At the r2SCAN+rVV10, against HSE06's band edges level, nitrogen at the sulfur position in π-germanium(II) sulfide in P213 shows a N acceptor level above the valence band maximum of 0.58 eV and a depth of the deepest CTL from the closest band edge of 0.58 eV.